Computed values

| crystal | symmetry | system | theory | remark | VBM depth below vacuum [eV] |
|---|---|---|---|---|---|
| K₅AuCl₄ | No. 12 | (010)-oriented surface, 4.4 Å thin film | DFT (PBEsol) | - | 5.12 |
| In3GaPAs3 | P3m1 | (11-20) surface, 6.3 Å film | HISS | - | 5.92 |
| ScSeS | No. 2 | (110)-oriented surface, 11.5 Å thin film | HSE06 hybrid DFT | - | 6.49 |
| InAlS₃ | - | P_S defect (site 1 of 3) in a sheet, 1 out of 24 | HSE06 hybrid DFT | doubtful | 7.02 |
| MgPb₄Se₅ | No. 12 | (100)-oriented surface, 12.2 Å thin film | optPBE-vdW | - | 4.57 |
| Cu2ZrS3 | P21/m | sheet, 3 layers | HSE06+D3 | - | 6.04 |
| Cs2CdAsH | P21/m | (010) surface, 6.7 Å film | HSE06 hybrid DFT | - | 2.52 |
| AgMnO₄ (silver permanganate) | No. 14 | (010)-oriented surface, 4.2 Å thin film | HSE06 hybrid DFT | - | 7.76 |
| ZnAlNO | No. 29 | (100)-oriented surface, 11.0 Å thin film | DFT-LDA | - | 5.79 |
| InGa₂BAs₄ | No. 160 | (11-20)-oriented surface, 9.8 Å thin film | DFT (PBEsol) | - | 4.75 |
| CsAg₃Se₂ | No. 12 | (100)-oriented surface, 7.6 Å thin film | DFT-LDA | - | 3.88 |
| CsKNa₂Te₂ | No. 164 | (10-10)-oriented surface, 4.6 Å thin film | r2SCAN meta-GGA | - | 3.22 |
| SrMnF₆ | No. 166 | (11-20)-oriented surface, 7.1 Å thin film | HISS | - | 11.94 |
| LuNbO₄ (lutetium niobate) | No. 12 | (110)-oriented surface, 11.3 Å thin film | r2SCAN meta-GGA | - | 6.88 |
| Hf₃S₅Te | No. 157 | 2D sheet, 1-layer-thick film | HSE12 | - | 6.56 |
| K₂Sn₃Te₅ | No. 12 | (100)-oriented surface, 13.6 Å thin film | r2SCAN+SOC | - | 3.84 |
| KAuBr3 | C2/m | (100) surface, 21.5 Å film | DFT (PBEsol) | - | 5.35 |
| In3Ga2As2Sb3 | I-4m2 | (100) surface, 8.7 Å film | SOGGA | - | 4.43 |
| RbGdTe₄ | No. 125 | (100)-oriented surface, 13.5 Å thin film | HSEsol | - | 4.89 |
| Na₂Tl₃Br₅ | - | (100) thin film, ~13 Å thick, indexed on the ordered crystal's axes, outermost Tl replaced by Ag | HSE12+SOC | - | 7.31 |
| AgAlS₂ (silver aluminum sulfide) | No. 33 | (100)-oriented surface, 6.6 Å thin film | r2SCAN meta-GGA | - | 5.80 |
| Ga₃AlN₂As₂ | No. 8 | (010)-oriented surface, 7.1 Å thin film | HISS+SOC | doubtful: this k-mesh is coarse for a metal | 5.54 |
| K₂HgCl₄ | No. 12 | (001)-oriented surface, 13.8 Å thin film | SCAN+rVV10 | - | 6.24 |
| Ga2SSeTe | Cm | (010) surface, 5.8 Å film | r2SCAN meta-GGA | - | 5.91 |